Simulation summary

Task: estimate the r²SCAN result for an O atom (bonded to 1 In, 1 Ga and 1 Zn; 3.48 Å from the defect) at an O vacancy (charge +2; the missing O was bonded to 2 In and 2 Zn; nearest metals In at 2.0 Å, Zn at 2.4 Å, In at 2.5 Å, Zn at 3.2 Å and Zn at 3.3 Å) in amorphous phase of In-Ga-Zn-O with 1:1:2 cation stoichiometry (remark: not checked against measurements; a learned potential made the glass; includes a lasting rearrangement of the glass; without the cell's charged background, about 0.2 eV higher per unit of positive charge; with the core hole its sign may differ).
Answer: initial-state O 1s core-level shift (CLS) from the mean O binding energy in the defect-free film 0.23 eV and O 1s binding energy shift in the initial-state approximation, relative to the same atom without the defect -0.13 eV

Q: What does r²SCAN give for a freestanding (111) thin film (t = 2.97 nm) of Nb in Im-3m, No. 229 (31-atomic-layer film with current flowing along [1-21] at 300 K) (remark: not checked against measurements; a slightly lower magnetic state may exist)?
A: The ballistic conductance per unit width for a Fermi level shift of -0.2 eV is 34.5 G₀/nm, the ballistic conductance per unit width for a Fermi level shift of -0.1 eV is 31.1 G₀/nm, the ballistic conductance per unit width for a Fermi level shift of +0.1 eV is 27.1 G₀/nm and the ballistic conductance per unit width for a Fermi level shift of +0.2 eV is 24.1 G₀/nm.

Task: estimate the HISS result for Cl_O in amorphous In-Ga-Zn-O (In:Ga:Zn = 2:1:2) (mean over sites, Fermi level at the conduction band minimum, against ½Cl2 and ½O2) (remark: a learned potential made the glass; not checked against measurements; some of its traps are shallow in r2SCAN, and may ionise in a larger cell).
Answer: defect formation energy, q = -1 3.51 eV

Task: estimate the r²SCAN result for a Zn atom (bonded to 4 O at 1.94 to 2.01 Å) in amorphous In-Ga-Zn oxide (In:Ga:Zn = 2:1:3) (defect-free, quenched sample 2) (remark: such values missed their lab check; a learned potential made the glass; the sign means little, as η is near 1).
Answer: ⁶⁷Zn quadrupolar coupling constant C_Q 11.4 MHz and η (EFG) 1